Computed values

Calculations on Fe2Pd4Cu3 in C2/m with r²SCAN yield a volume of 13 Å³/atom.

With r²SCAN, we obtain for Ag9Zn2Ga in P4/mmm an interband ε2 (3 eV) of 2.4 and an interband ε2 (5 eV) of 4.0.

With r²SCAN, we obtain for Mg3IrAg2In3 in P-62m a unscreened plasma energy of free electrons of 4.61 eV, a least unscreened plasma energy over polarisations of 3.83 eV, a lowest plasmon of 12.09 eV, a plasmonic quality −ε1/ε2 at 633 nm of 0.70, a sunlight absorbed by an opaque piece of 30 % and a daylight through a 10 nm film of 21 %.

Calculations on Pb2(BO3)F in P6_3/m with r2SCAN shifted to the HSE06 gap yield a refractive index at long wavelengths of 1.98, an electronic permittivity of 3.92, a refractive index at 589 nm of 2.04, a birefringence at long wavelengths of 0.094, a birefringence at 589 nm of 0.112 and a Abbe number of 24.

Calculations on Nb2MoB6 in P6/mmm with r²SCAN yield a field gradient Vzz (Nb) of 4.95 ×10²¹ V/m², a field gradient's asymmetry (Nb) of 0.01, a quadrupole coupling size (Nb) of 38.3 MHz, a highest NQR line (Nb) of 6.39 MHz, a field gradient Vzz (Mo) of 1.80 ×10²¹ V/m² and a field gradient's asymmetry (Mo) of 0.08.

With r2SCAN+rVV10, we obtain for KAs in P212121 a hole mass (along a) of 0.45 m_e, a hole mass (along c) of 2.5 m_e and a hole mass (along b) of 3.9 m_e.

Calculations on YInGa2S6 in C2/c with r2SCAN + SOC yield a valence spin splitting of 0.00 meV, a valence spin splitting coefficient α of 0.00 eV Å, a conduction spin splitting of 0.00 meV and a conduction spin splitting coefficient α of 0.00 eV Å.

With r2SCAN+rVV10, we obtain for Cs2Au2P2S6 in C2/m an energy above hull of 0.0 meV/atom, a cohesive energy of 3.62 eV/atom, a density of 4.67 g/cm³ and a formation energy with spin-orbit coupling of -0.722 eV/atom.